Relaxed structures from a DFT study of Mg on Si's site next to interstitial C in SiC (P63mc); 4H polytype, on the Si site with 4 C at 1.88 to 1.89 Å and the C site with 4 Si at 1.88 to 1.90 Å

They can include metastable forms, forms that only their symmetry keeps from distorting, and reference structures, such as a clean host or a free molecule. Many lattices were held, and may come from another functional. Learned potentials proposed many of the starting structures, and made any amorphous part.

A supercell with the defect (81 C, 1 Mg and 79 Si atoms, charge -2), relaxed in r2SCAN:
161
Lattice="-6.1558 10.6622 0 7.6948 -2.6655 -10.0772 -12.3116 -5.3311 0" pbc="T T T"
Si -6.059 -0.007 -10.07
Si -4.598 2.661 -10.076
Si -3.173 5.33 -10.074
Mg -4.619 -7.82 -10.046
Si -8.985 -0.015 -10.011
Si -0.25 5.307 -10.016
C -6.156 -5.334 -8.19
C -3.08 -5.338 -8.19
C -7.688 -2.661 -8.185
C -4.616 -2.671 -8.194
C -1.542 -2.661 -8.194
C 1.53 -2.663 -8.196
C 4.609 -2.664 -8.197
C -9.203 0.001 -8.152
C -6.132 -0.007 -8.175
C -3.07 -0.003 -8.19
C 0.003 0.011 -8.196
C 3.078 0.008 -8.195
C -7.686 2.663 -8.182
C -4.614 2.661 -8.183
C -1.547 2.667 -8.191
C 1.542 2.682 -8.196
C -6.167 5.327 -8.191
C -3.105 5.324 -8.184
C -0.032 5.331 -8.157
C -10.772 2.655 -7.994
Si -6.155 -3.566 -7.559
Si -3.084 -3.567 -7.57
Si -0.006 -3.558 -7.569
Si -4.605 -0.899 -7.551
Si -1.534 -0.886 -7.561
Si 1.54 -0.884 -7.567
Si 4.619 -0.892 -7.565
Si -6.155 1.775 -7.553
Si -3.079 1.772 -7.553
Si 0.001 1.791 -7.568
Si 3.079 1.783 -7.562
Si -7.704 4.437 -7.557
Si 1.539 4.458 -7.568
Si -3.078 7.109 -7.571
Si -4.619 -6.24 -7.533
Si -7.674 -0.894 -7.531
Si -9.24 1.793 -7.53
Si -4.633 4.439 -7.55
Si -1.563 4.441 -7.537
Si 0.004 7.125 -7.536
C -7.694 -6.224 -5.668
C -9.237 -3.554 -5.667
C -6.162 -3.556 -5.662
C -3.092 -3.559 -5.686
C -10.773 -0.876 -5.67
C -4.615 -0.896 -5.662
C -1.537 -0.888 -5.676
C 1.536 -0.888 -5.68
C -6.151 1.774 -5.655
C -3.079 1.772 -5.66
C -0.001 1.796 -5.686
C -7.699 4.442 -5.655
C -4.626 4.44 -5.655
C -1.554 4.44 -5.655
C -6.161 7.102 -5.686
C -3.074 7.104 -5.686
C -7.686 -0.895 -5.644
C -12.333 1.767 -5.635
C -9.21 1.769 -5.63
C -10.776 4.462 -5.633
Si -1.551 -2.679 -5.069
Si 0.001 0.023 -5.055
Si -10.772 2.664 -5.052
Si -4.612 7.985 -5.07
Si -6.159 -5.332 -5.03
Si -10.774 -2.654 -5.044
Si -7.698 -2.673 -5.031
Si -4.62 -2.672 -5.038
Si -9.228 0.002 -5.029
Si -6.149 -0.003 -5.03
Si -3.076 -0.01 -5.036
Si 3.078 -0.009 -5.042
Si -7.689 2.665 -5.025
Si -4.614 2.663 -5.03
Si -1.541 2.668 -5.035
Si -9.24 5.337 -5.031
Si -6.162 5.336 -5.034
Si -3.084 5.337 -5.035
Si -0.007 5.332 -5.031
Si -1.544 7.992 -5.031
C -9.229 -5.345 -3.165
C -10.771 -2.653 -3.169
C -4.625 -2.67 -3.154
C -3.088 -0.014 -3.161
C -0.002 0.065 -3.199
C -10.768 2.663 -3.153
C -1.543 2.676 -3.164
C -3.078 5.337 -3.15
C -7.708 7.973 -3.221
C -4.611 7.975 -3.22
C -7.704 -2.673 -3.147
C -12.31 -0.005 -3.145
C -9.231 0 -3.144
C -6.159 -0.001 -3.145
C -13.852 2.666 -3.147
C -7.686 2.672 -3.14
C -4.614 2.666 -3.143
C -12.316 5.328 -3.144
C -9.235 5.332 -3.143
C -6.155 5.335 -3.141
Si -6.158 8.967 -2.604
Si -7.701 -4.453 -2.509
Si -10.752 -4.44 -2.51
Si -12.312 -1.788 -2.522
Si -9.242 -1.777 -2.513
Si -6.166 -1.783 -2.519
Si -3.066 -1.785 -2.512
Si -13.846 0.892 -2.52
Si -10.772 0.887 -2.521
Si -7.695 0.894 -2.516
Si -4.615 0.884 -2.51
Si -1.561 0.892 -2.508
Si -15.407 3.548 -2.508
Si -12.307 3.549 -2.52
Si -9.232 3.556 -2.521
Si -6.149 3.565 -2.513
Si -3.071 3.561 -2.516
Si -10.777 6.22 -2.519
Si -7.697 6.24 -2.532
Si -4.613 6.245 -2.533
C -6.82 8.967 -0.878
C -5.484 8.983 -0.878
C -10.568 -4.334 -0.698
C -1.742 0.998 -0.7
C -12.312 -1.79 -0.627
C -6.217 -1.767 -0.626
C -3.254 -1.773 -0.616
C -9.23 -1.732 -0.621
C -13.829 0.885 -0.622
C -10.772 0.889 -0.625
C -7.705 0.916 -0.625
C -4.675 0.905 -0.621
C -15.211 3.556 -0.611
C -12.248 3.553 -0.623
C -9.221 3.555 -0.626
C -6.152 3.593 -0.621
C -3.093 3.597 -0.622
C -13.801 6.221 -0.617
C -10.774 6.22 -0.623
C -7.722 6.228 -0.624
C -4.589 6.245 -0.624
Si -10.746 -2.665 -0.016
Si -7.723 -2.665 -0.006
Si -15.38 0.011 -0.001
Si -12.305 -0.019 -0.007
Si -9.231 0.019 -0.004
Si -6.185 0.01 -0.006
Si -3.118 0.025 -0.021
Si -10.744 2.66 -0.002
Si -7.682 2.687 -0.005
Si -4.621 2.684 -0.007
Si -1.573 2.667 -0.017
Si -15.353 5.348 -0.013
Si -9.244 5.325 -0.005
Si -6.151 5.38 -0.004
